DFT results

At the r2SCAN with HSE06 band edges level, La on Sr's site in Sr2MgMoO6 (space group I4/m) (remark: further charges may be stable; Its formation energy is below zero at every Fermi level, so either the crystal takes up this defect in bulk, or a competing phase that would limit it isn't listed) shows a free-to-bound emission linewidth at 300 K (hole capture in charge state 0) of 0.60 eV.